Simulation summary

gaseous BF(NH2)⁻, singlet, anion of: amidofluoroboron by ωB97X-D3(BJ) -> zero-point energy 0.804 eV, lowest harmonic wavenumber 228 cm-1, highest harmonic wavenumber 3730 cm-1
gaseous BiF2⁻, triplet, anion of: bismuth difluoride by ωB97X-D3(BJ) (remark: a ground state's spin is unsure) -> zero-point energy 0.053 eV
gaseous V(NH2)4⁻, triplet, anion of: tetraamidovanadium by ωB97X-D3(BJ) -> zero-point energy 2.645 eV
gaseous AlMe2(iBu), name: isobutyldimethylaluminium by ωB97X-D3(BJ) -> zero-point energy 5.248 eV
gaseous Ir(PH3)⁻, triplet, anion of: (phosphine)iridium by ωB97X-D3(BJ) (remark: a ground state's spin is unsure) -> zero-point energy 0.715 eV, lowest harmonic wavenumber 438 cm-1, highest harmonic wavenumber 2311 cm-1
gaseous InH3(NCMe)⁻, doublet, in loosely held pieces, anion of: (acetonitrile)trihydridoindium by ωB97X-D3(BJ) -> zero-point energy 1.681 eV
gaseous SiMe(NC4H8)⁺, doublet, cation of: methyl(pyrrolidino)silicon by ωB97X-D3(BJ) -> zero-point energy 4.298 eV
gaseous Sn(allyl)⁻, triplet, rearranged, anion of: (allyl)tin by ωB97X-D3(BJ) -> zero-point energy 1.864 eV
gaseous Rh(C2H4)2⁺, singlet, cation of: bis(ethylene)rhodium by ωB97X-D3(BJ) (remark: a ground state's spin is unsure) -> zero-point energy 2.981 eV
gaseous AlBr2, name: aluminium dibromide by ωB97X-D3(BJ) -> zero-point energy 0.058 eV
gaseous SiClBrI2, name: bromochlorodiiodosilane by ωB97X-D3(BJ) -> zero-point energy 0.148 eV, lowest harmonic wavenumber 75 cm-1, highest harmonic wavenumber 594 cm-1
gaseous AlI2, name: aluminium diiodide by ωB97X-D3(BJ) -> zero-point energy 0.050 eV
gaseous GeH(CF3), name: hydrido(trifluoromethyl)germanium by ωB97X-D3(BJ) -> zero-point energy 0.537 eV, lowest harmonic wavenumber 48 cm-1, highest harmonic wavenumber 2005 cm-1
gaseous TaCl4(OtBu)⁺, doublet, cation of: (tert-butoxo)tetrachlorotantalum by ωB97X-D3(BJ) -> zero-point energy 3.584 eV
gaseous MoCl2(NMe2)⁺, triplet, cation of: dichloro(dimethylamido)molybdenum by ωB97X-D3(BJ) -> zero-point energy 2.320 eV
gaseous InCl(NMe2), name: chloro(dimethylamido)indium by ωB97X-D3(BJ) -> zero-point energy 2.179 eV